DFT results

single interstitial Li atom in a-AlN, Fermi energy at midgap by DFT-r2SCAN (remark: not checked against measurements; a learned potential made the glass) -> lowest-energy charge state 1 e
AlN (space group P6$_3$mc, no. 186), N-site vacancy at the core of an a-type threading edge dislocation, Burgers vector 1/3⟨11-20⟩, line along [0001], glide plane (1-100), core structure: 4 ring, one defect per 10.0 Å of line by HSE06 on r2SCAN geometries (remark: not checked against measurements) -> ground-state charge of the core-segregated defect with E$_F$ at the middle of the band gap 1 e, ground-state charge of the defect in bulk material away from the dislocation, E$_F$ at the middle of the band gap 1 e, +3/+2 charge-state transition energy at the dislocation core, referenced to the bulk valence band edge 1.28 eV, +2/+1 charge-state transition energy at the dislocation core, referenced to the bulk valence band edge 2.20 eV, +1/0 charge-state transition energy at the dislocation core, referenced to the bulk valence band edge 3.11 eV, 0/-1 charge-state transition energy at the dislocation core, referenced to the bulk valence band edge 3.38 eV
single interstitial Cu atom in a-CaMgSi$_2$O$_6$, Fermi energy at midgap by PBEsol on r2SCAN geometries (remark: not checked against measurements; a learned potential made the glass) -> lowest-energy charge state 1 e
Y interstitial in hydrogenated amorphous silicon nitride (a-SiN:H, 20 at.% H), Fermi energy at midgap by HSE06 on r2SCAN geometries (remark: not checked against measurements; the glass is a bond-switching model) -> lowest-energy charge state 1 e
single interstitial Na atom in a-In$_2$O$_3$, Fermi energy at midgap by DFT-r2SCAN (remark: not checked against measurements; a learned potential made the glass) -> lowest-energy charge state 1 e
Si (space group Fd-3m, no. 227), Ge_Si at the extrinsic Frank partial, Burgers vector 1/3⟨111⟩, line along ⟨110⟩, fault plane (111), core structure: 5/7 ring, with every atom fourfold, one defect per 15.4 Å of line by HSE06 on r2SCAN geometries (remark: not checked against measurements) -> ground-state charge of the core-segregated defect with E$_F$ at the middle of the band gap 0.00 e, ground-state charge of the defect in bulk material away from the dislocation, E$_F$ at the middle of the band gap 0.00 e
single Ir impurity atom in fluorosilicate glass (FSG) (SiOF) with 7% F, Fermi energy at midgap by DFT-r2SCAN (remark: not checked against measurements; the glass is a bond-switching model) -> lowest-energy charge state 0.00 e
an extra Al atom in amorphous SiBCN with 8% H, Fermi level at mid-gap by PBEsol on r2SCAN geometries (remark: not checked against measurements; the glass is a bond-switching model; the guest binds to a flaw of the glass in some cells; this method may prefer other sites) -> lowest-energy charge state 1 e
single interstitial Cu atom in a-In$_2$O$_3$, Fermi energy at midgap by PBEsol on r2SCAN geometries (remark: not checked against measurements; a learned potential made the glass; charge or spin leaves the guest in some cells; this method may prefer other sites) -> lowest-energy charge state 1 e
GaAs (space group F-43m, no. 216), As vacancy at the Ga-core 90° Shockley partial, Burgers vector 1/6⟨112⟩, line along ⟨110⟩, glide plane (111), core structure: glide set, with the double-period reconstruction, one defect per 16.0 Å of line by HSE06 on r2SCAN geometries (remark: not checked against measurements) -> ground-state charge of the core-segregated defect with E$_F$ at the middle of the band gap 1 e, ground-state charge of the defect in bulk material away from the dislocation, E$_F$ at the middle of the band gap 1 e, bulk defect level (+3/+1) above E$_v$ 0.08 eV, bulk defect level (+1/-1) above E$_v$ 0.80 eV, bulk defect level (-1/-3) above E$_v$ 1.13 eV
Tl_i in CDO (SiCOH), CH3/Si = 2/3, Fermi energy at midgap by DD-PBE0 on r2SCAN geometries (remark: not checked against measurements; the glass is a bond-switching model) -> lowest-energy charge state 1 e
an extra Ru atom in hydrogenated amorphous silicon, with 10% H, Fermi level at mid-gap by DFT-r2SCAN (remark: not checked against measurements; a learned potential made the glass) -> lowest-energy charge state 0.00 e